First-principles data

amorphous InGaZnO4 of low density (4.75 g/cm³), O atom (bonded to 3 In at 2.09 to 2.11 Å), defect-free, quenched sample 2; r²SCAN (remark: such values missed their lab check; a learned potential made the glass); C_Q (e²qQ/h) of ¹⁷O 4.20 MHz; quadrupolar asymmetry 0.39